Calculated properties

Zn3CuS4 (space group P-43m) by DFT-r2SCAN → lattice constant a 5.335 Å, density 4.241 g/cm³, mean distance to the nearest neighbour 2.294 Å, shortest distance from S to its first shell of neighbours 2.277 Å, longest distance from S to its first shell of neighbours 2.322 Å
tetragonal Ti₂Ru₂CoCuAl₂ (space group I4̄) by DFT-r2SCAN → formation energy -0.65 eV per atom
tetragonal CaLaFe₄Ge₄ (space group P4/mmm) by SevenNet-0 (machine-learned potential) → bulk modulus 47 GPa
rhombohedral NaZn₄As₃ (space group R3̄m), -1.6% uniaxial strain along [11-20] by PET-OMat-S (machine-learned potential) → energy relative to the unstrained cell 1.225 meV/atom, uniaxial stress, positive in tension -1.225 GPa
tetragonal CO₂ (space group P4₂/mnm), started as P41212 by rVV10 → theoretical band gap 6.22 eV
Pt3PdFe4 (space group P4mm) by DFT-PBEsol → density 14.23 g/cm³, mean distance to the nearest neighbour 2.609 Å, lattice constant a 2.689 Å, lattice constant c 14.77 Å, mean distance from the Fe site to its 12 nearest neighbours 2.641 Å
tetragonal Sc₅Pt₄Sn (space group P4/mmm), +2.4% uniaxial strain along [100] by DFT-PBEsol → density of states within about 0.2 eV of the Fermi level 0.658 states/eV per atom
trigonal Mn₃Fe₂Pd (space group P3m1) by DFT-r2SCAN (remark: not the ground state) → volume 14.2 Å³ per atom
trigonal Co₂NiSi₂ (space group P3m1) by DFT-PBEsol → density of states within about 0.2 eV of the Fermi level 0.804 states/eV per atom, spin polarisation near the Fermi level -39.90 %, largest spin moment on one atom 1.536 μB
hexagonal TiAl₂ (space group P6₄22) by DFT-r2SCAN → density 3.387 g/cm³, mean distance to the nearest neighbour 2.709 Å, lattice constant a 4.976 Å, lattice constant c 6.985 Å, mean distance from the Ti site to its 10 nearest neighbours 2.808 Å; vs experiment: TiAl2 (I41/amd): density 3.512 g/cm³ (X-ray density)
tetragonal ordered FeS₀.₂₅Te₀.₇₅ (space group P4mm), +3% biaxial strain in the (001) plane by MGGAC → magnetic moment 1.37 μB per atom
hexagonal K₂Ag (space group P6/mmm) by DFT-PBEsol → formation energy 0.26 eV per atom
tetragonal FeSnAl (space group I4mm) by DFT (LDA) → density of states within about 0.2 eV of the Fermi level 0.401 states/eV per atom, mean Fermi velocity 3.445 10⁵ m/s, spin polarisation near the Fermi level -2.70 %, largest spin moment on one atom 1.053 μB
monoclinic Cs₂Rb₂AgAuP₂ (space group C2) by DFT-PBEsol → hole mass (harmonic mean over directions) 1.813 m_e
orthorhombic ordered Mg₀.₂Hg₀.₂Zn₀.₆Se (space group Imm2) by DFT-HSE06 → volume 24.9 Å³ per atom
MnCo2Pd8 (space group C2/m) by MACE-MPA-0 (machine-learned potential) → formation energy -0.06 eV per atom